Simulation summary

gaseous IrF(CO)3⁺, doublet, cation of: tricarbonylfluoroiridium by ωB97X-D3(BJ) -> Ir-F distance 1.916 Å, shortest Ir-C distance (center to ligand) 1.939 Å, longest Ir-C distance (center to ligand) 2.006 Å, smallest C-Ir-C angle 93 degrees, largest C-Ir-C angle 174 degrees, smallest C-Ir-F angle 87 degrees